With DFT (r2SCAN), we obtain for RhIn5 (space group Pmma) a NN Rh–In separation of 2.66 Å.

With r²SCAN+rVV10, we obtain for RbCrTe₂ (space group P3̄m1, no. 164) a NN Cr–Te separation of 2.79 Å and a NN Rb–Te separation of 3.60 Å.

With r²SCAN+U, we obtain for Na₂MgNiF₆ (space group P2₁/c, no. 14) a NN Mg–F separation of 1.98 Å, a NN Ni–F separation of 2.01 Å and a NN Na–F separation of 2.27 Å.

With r²SCAN+rVV10, we obtain for C₁₃H₃BBr₆F₂N₂S (space group P1̄, no. 2) a NN C–H separation of 1.08 Å, a NN C–N separation of 1.34 Å, a first-neighbor distance r(C–C) of 1.36 Å, a NN B–F separation of 1.38 Å, a NN C–S separation of 1.72 Å and a NN C–Br separation of 1.84 Å.

Calculations on ScZr5 (space group Cmmm) with DFT (r2SCAN) yield a first-neighbor distance r(Zr–Zr) of 3.19 Å and a NN Sc–Zr separation of 3.20 Å.

Calculations on La₃AlSn₂ (space group Pnma, no. 62) with DFT (r2SCAN) yield a NN Al–Sn separation of 2.76 Å, a NN La–Al separation of 3.21 Å and a NN La–Sn separation of 3.28 Å.

With r²SCAN+rVV10, we obtain for RbNaMgBr₄ (space group P2₁/m, no. 11) a NN Mg–Br separation of 2.45 Å, a NN Na–Br separation of 2.92 Å and a NN Rb–Br separation of 3.30 Å.

Calculations on IrPt (space group R3̄m, no. 166) with DFT (r2SCAN) yield a first-neighbor distance r(Ir–Ir) of 2.65 Å and a first-neighbor distance r(Pt–Pt) of 2.75 Å.

Calculations on FeCo₁₄Zn (space group Amm2, no. 38) with DFT (r2SCAN) yield a first-neighbor distance r(Co–Co) of 2.44 Å, a NN Co–Zn separation of 2.48 Å and a NN Fe–Co separation of 2.49 Å.

With DFT (r2SCAN), we obtain for ordered Zr₀.₂₅Ti₀.₇₅Ni₃ (space group P4/mmm, no. 123) a first-neighbor distance r(Ni–Ni) of 2.52 Å, a NN Ti–Ni separation of 2.52 Å and a NN Zr–Ni separation of 2.56 Å.

Calculations on Ti₆ZnBi₂ (space group P6̄2m, no. 189) with DFT (r2SCAN) yield a NN Ti–Zn separation of 2.51 Å and a NN Ti–Bi separation of 2.85 Å.

With DFT (r2SCAN), we obtain for Cs₅Au₂ (space group C2/c, no. 15) a NN Cs–Au separation of 3.69 Å.

Calculations on C12H10Cl2N2O6 (space group P-1) with r²SCAN+rVV10 yield a NN H–O separation of 1.01 Å, a NN H–N separation of 1.02 Å, a NN C–H separation of 1.08 Å, a NN C–O separation of 1.22 Å, a first-neighbor distance r(C–C) of 1.38 Å and a NN C–Cl separation of 1.73 Å.

With r²SCAN+rVV10, we obtain for Y₈PtGe₃Te₄ (space group R3̄m, no. 166) a NN Y–Ge separation of 2.88 Å, a NN Y–Pt separation of 2.88 Å and a NN Y–Te separation of 3.14 Å.

With r²SCAN+rVV10, we obtain for K₂PuBr₆ (space group C2/m, no. 12) a NN Pu–Br separation of 2.75 Å and a NN K–Br separation of 3.29 Å.

With r²SCAN+rVV10, we obtain for Rb₂Rh₃Se₄ (space group Fmmm, no. 69) a NN Rh–Se separation of 2.44 Å and a NN Rb–Se separation of 3.56 Å.

Calculations on YSc2AlS6 (space group R3) with DFT (r2SCAN) yield a NN Al–S separation of 2.44 Å, a NN Sc–S separation of 2.53 Å and a NN Y–S separation of 2.66 Å.

Calculations on Li₂TiCl₆ (space group R3̄, no. 148) with r²SCAN+rVV10 yield a NN Ti–Cl separation of 2.35 Å and a NN Li–Cl separation of 2.52 Å.

Calculations on Cs2CeBi2S6 (space group C2/m) with r²SCAN+rVV10 yield a NN Ce–S separation of 2.73 Å, a NN Bi–S separation of 2.82 Å and a NN Cs–S separation of 3.48 Å.

Calculations on YCu4Ag (space group F-43m) with DFT (r2SCAN) yield a first-neighbor distance r(Cu–Cu) of 2.48 Å, a NN Cu–Ag separation of 2.94 Å and a NN Y–Cu separation of 2.94 Å.

Calculations on Y₃Ga₃Si (space group Imm2, no. 44) with DFT (r2SCAN) yield a NN Ga–Si separation of 2.38 Å, a first-neighbor distance r(Ga–Ga) of 2.47 Å, a NN Y–Si separation of 3.00 Å and a NN Y–Ga separation of 3.01 Å.

Calculations on Na4CeDy3S8 (space group R-3m) with DFT (r2SCAN) yield a NN Dy–S separation of 2.75 Å, a NN Ce–S separation of 2.83 Å and a NN Na–S separation of 2.88 Å.

Calculations on TlAgScCl₆ (space group C2, no. 5) with r²SCAN+rVV10 yield a NN Sc–Cl separation of 2.42 Å, a NN Ag–Cl separation of 2.47 Å and a NN Tl–Cl separation of 3.08 Å.

With DFT (r2SCAN), we obtain for Hf2Ir3Al9 (space group Cmcm) a NN Ir–Al separation of 2.47 Å and a NN Hf–Al separation of 2.95 Å.